DFT results

When TiNb3O6(10-11) (R-3) covered by Ti(0001) (P63/mmc) is calculated with r2SCAN+rVV10 (remark: this method failed a lab check: work of separation), the work of separation is 2.76 J/m².
When P21/m HfTe3(001) on P-3m1 HfS2(0001) is calculated with r2SCAN+rVV10 (remark: this method failed a lab check: work of separation), the work of separation is 0.28 J/m².
When InSe(0001) (R3m) covered by Cr3C2(100) (Pnma) is calculated with r2SCAN+rVV10 (remark: this method failed a lab check: work of separation), the work of separation is 1.60 J/m².
We ran r2SCAN+rVV10 on HfO2(011) (Pbca) covered by ZrS3(001) (P21/m) and found that its work of separation is 0.45 J/m², its shortest distance across is 2.85 Å and its interface dipole is -0.68 eV.
We ran r2SCAN+rVV10 on MnTe(10-10) (P63/mmc) covered by TiN(100) (Fm-3m) (remark: this method failed a lab check: work of separation) and found that its work of separation is 0.51 J/m².
We ran r2SCAN+rVV10 on F-43m AlP(110) on F-43m CdTe(110) and found that its work of separation is 0.56 J/m², its shortest distance across is 2.48 Å and its interface dipole is 0.58 eV.
When K(110) bonded to Ta-ended TaN(10−12) (tungsten carbide type) is calculated with r2SCAN+rVV10, the work of separation is 1.11 J/m², the work of adhesion (at most twice the metal's surface energy) is 0.26 J/m², the contact angle is 0 degrees and the spacing is 2.60 Å.
When SrO(100) (Fm-3m) covered by BaGeO3(001) (P212121) is calculated with r2SCAN+rVV10, the work of separation is 0.58 J/m², the shortest distance across is 2.57 Å and the interface dipole is -0.11 eV.
We ran r2SCAN+rVV10 on Fe3O4(111) (Fd-3m) covered by V2AlC(0001) (P63/mmc) and found that its work of separation is 4.19 J/m², its shortest distance across is 1.86 Å and its contact potential is -0.28 eV.
We ran r2SCAN+rVV10 on SnO2(100) (P42/mnm) covered by LaInO3(100) (Pnma) and found that its work of separation is 2.13 J/m², its shortest distance across is 2.03 Å and its interface dipole is -2.23 eV.
When CaMg2As2(0001) (P-3m1) covered by La2O3(110) (Ia-3) is calculated with r2SCAN+rVV10, the work of separation is 1.14 J/m², the shortest distance across is 1.96 Å and the interface dipole is -2.04 eV.
When PbSe(100) (Fm-3m) covered by Ba2ZrS4(001) (I4/mmm) is calculated with r2SCAN+rVV10, the work of separation is 0.48 J/m², the shortest distance across is 3.03 Å and the interface dipole is -1.03 eV.
We ran r2SCAN+rVV10 on Gd3NbO7(100) (Cmcm) covered by InGaSb2(100) (P-4m2) [zincblende (110)] and found that its work of separation is 0.95 J/m², its shortest distance across is 2.07 Å and its interface dipole is 1.76 eV.
We ran r2SCAN+rVV10 on Nb2O5(100) (C2/c) covered by Ca2SnO4(010) (Pbam) and found that its work of separation is 1.80 J/m², its shortest distance across is 1.92 Å and its interface dipole is -2.84 eV.
We ran r2SCAN+rVV10 on PbTi3O7(001) (P21/m) covered by Cu(111) (Fm-3m) (remark: this method failed a lab check: work of separation) and found that its work of separation is 1.01 J/m².
When Fm-3m NiSi2(111) on P63/mmc SrAgP(0001) is calculated with r2SCAN+rVV10 (remark: this method failed a lab check: work of separation), the work of separation is 1.27 J/m².